DFT-r2SCAN run on trigonal ordered Cs₀.₅Li₁.₅Te [#164] finished: mass density = 3.91 g cm⁻³, formation energy ΔEcp relative to the most competing phases = 25 meV/atom, cohesive energy (E_coh) = 2.86 eV/atom
DFT-r2SCAN run on monoclinic Na₃MgNbO₅ [#12] finished: mass density = 3.92 g cm⁻³, formation energy ΔEcp relative to the most competing phases = 35 meV/atom, cohesive energy (E_coh) = 5.07 eV/atom